Formula  Symmetry  Theory  Static permittivity, as AMSET was given it  Polar phonon's effective energy [meV]
Zn₅Se₄S  R3m  phonons at Γ and the response to a field (r2SCAN+rVV10)  9.2  33